TPSS run on Ca3SeSi2C (Cmmm) (remark: doubtful: it includes the strain energy of another functional's geometry) finished: mixing enthalpy with respect to Cmmm Ca3SeC3 and Cmmm Ca3SeSi3 = 4.725 meV per atom
TM run on orthorhombic Ca3SeSiC2 (Cmmm) (remark: doubtful: the cell and its end members may not have kept one structure) finished: mixing enthalpy with respect to Cmmm Ca3SeC3 and Cmmm Ca3SeSi3 = 316.1 meV per atom